crystal  symmetry  method  remark  energy of mixing from CaV2O6 and CaTa2O6 in the C2/m structure [meV/atom]
CaO6TaV  Cm, monoclinic  vdW-DF2  doubtful: the cell and its end members may not have kept one structure  20.95